## Pca2₁ HfO2 with 3.12% Nb on cation sites and 1.56% N on anion sites, at zero stress, single quasirandom Hf31NbO63N supercell without domain walls, tensor axes: 1 long axis, 3 along P (P = 0 in fluorite)
PBEsol results
remark: not checked against measurements
stress-form piezoelectric constant (e33): -1.31 C/m²
stress-form piezoelectric constant (e31): -1.68 C/m²
stress-form piezoelectric constant (e32): -1.49 C/m²
stress-form piezoelectric constant (e15): -0.27 C/m²
stress-form piezoelectric constant (e24): 0.73 C/m²

## β-Ga2O3 in C2/m, interstitial C, charge +3, spin 1/2, about Cs symmetry, nucleus: Ga with 4 O at 1.79 to 1.97 Å, 2.4 Å from the atom with the most spin, mean of 2 alike
DD-PBE0 on HSE06 geometries results
remark: this charge is never the stable one
⁶⁹Ga quadrupole coupling constant: 43.2 MHz
site spin magnetisation (Voronoi-cell integration): 0.011 electrons

## amorphous In-Zn oxide (In:Zn = 2:1), In atom (neighbours O at 2.07, 2.08, 2.23, 2.25, 2.43 and 2.59 Å; nearest metal In at 3.29 Å; 5.42 Å from the defect) at an O vacancy (charge +1; the missing O was bonded to 3 In; nearest metals In at 1.8 Å, In at 2.3 Å, In at 3.4 Å, In at 3.6 Å and In at 3.7 Å)
r²SCAN results
remark: not checked against measurements; a learned potential made the glass; it may ionize in a larger cell; this method's Ga and In couplings were 30 to 70% too small in two measured radicals; the isotropic part lacks core polarization; this form is never the stable one in HSE06
isotropic hyperfine interaction with the indium-115 nucleus: 108 MHz
¹¹⁵In hyperfine interaction along the principal axis of weakest coupling: 104 MHz
middle eigenvalue of the In-115 hyperfine matrix (ordered by magnitude): 105 MHz
¹¹⁵In hyperfine coupling tensor principal component (largest in magnitude): 115 MHz

## interstitial N at the Al3Sc(111)/Ti-terminated TiN(111) coincidence interface, Γ = 1/0.87 atoms/nm², 1:4 interface supercell, twisted by 0°, TiN lattice strained -3.4% and -3.4%
r²SCAN results
remark: not checked against measurements; an idealized interface, with no sites tried inside the TiN; the conductor would break within itself first
fracture-surface segregation energy of an interstitial solute relative to bulk Al3Sc, solute on the TiN side (negative if bound): -1.90 eV

## hydrogen-passivated Si(100)-2×1 surface with one hydrogen atom on each dimer atom, etch step (*Si)2(*SiH)SiBr + H2O(g) → (*Si)2SiBr(OH) + *SiH2 (H2O breaking the Si-Si dimer bond), supercell cross-section 1.18 nm²
rev-vdW-DF2//r2SCAN+rVV10 results
remark: not checked against measurements
adsorption energy ΔE_ads of the unreacted species (more negative = more strongly bound): -0.26 eV
product energy relative to the separated reactants: -0.69 eV

## monoclinic HfO2(010) between W(110) electrodes, Hf atom (bonded to 5 O at 2.03 to 2.33 Å and 2 W at 3.04 to 3.18 Å; 2.6 Å into the monoclinic HfO2(010) from the electrode's outer plane) in a stack
PBEsol ΔSCF on r2SCAN geometries results
remark: atoms' shifts narrowly missed their lab check; one small model of the interface; a final state screened by an electron from the metal, up to 1 eV under the poorly screened one; the oxide's binding energies are probably too high
offset of the solid's Fermi-referenced Hf 4f binding energy from the vacuum-referenced Hf 4f ionization energy of gaseous HfF4: -9.24 eV

## indium zinc oxide (amorphous, 1 In per 5 Zn), O atom (bonded to 1 In and 3 Zn at 1.97 to 2.20 Å), defect-free, melt-quenched sample 2
r²SCAN results
remark: such values missed their lab check; a learned potential made the glass
C_Q (e²qQ/h) of ¹⁷O: 2.19 MHz
quadrupolar asymmetry parameter η_Q: 0.74

## clean monoclinic HfO2(-111), ordered monolayer of the sulfonic acid C12H26O3S (R-SO3H → RSO3* + H*, R = dodecyl, H* on a surface anion), surface density 2.29 molecules per nm², 1 in each cell
rev-vdW-DF2 results
remark: not checked against measurements
energy change per molecule on reaction of the gas with the uncoated surface (negative if energy is released): -4.06 eV
area-normalized reaction energy with respect to the uncoated substrate and the vapor (negative values favorable): -9.3 eV/nm²